Calculated properties

With LAK, we obtain for ordered AlIn0.5Ga0.5O3 [R3] (at p = 6 GPa) a hole effective mass m_h* harmonically averaged over directions of 1.915 m_0.

With SCAN, we obtain for GaInScN3 [Imm2] (ε_biax = -2.4% in the (001) plane) a calculated band gap of 1.39 eV.